Simulation summary

Calculations on a Te-for-O substitution in monoclinic HfO2 [P2_1/c] (charge +1, spin 1/2, on the O site with 3 Hf at a mean 2.08 Å, about C1 symmetry, nucleus: Hf with 6 O at 2.02 to 2.29 Å and 1 Te at 2.68 Å, 2.68 Å from the atom with the most spin) with r2SCAN on HSE06 geometries (remark: this charge is never the stable one; the isotropic part lacks core polarization) yield an isotropic ¹⁷⁷Hf hyperfine coupling a of 96.2 MHz and an axial ¹⁷⁷Hf hyperfine coupling b (A∥ = a + 2b) of 11.8 MHz.